First-principles data

crystal	case	functional	remark	adsorption energy (negative if bound) [eV]
bis(bis(trimethylsilyl)amido)germanium adsorbed on α-cristobalite SiO2(101) with 4.9 single silanols per nm²	non-dissociative adsorption, θ = 0.61 nm⁻²	RPBE-D3//r2SCAN+rVV10	the same calculation in r2SCAN+rVV10 missed its lab check	-0.85
GaEt3 adsorbed on Si(100)-(2×1), with one H on each dimer atom	coverage 0.85 per nm², intact	r2SCAN+rVV10	not checked against measurements	-0.62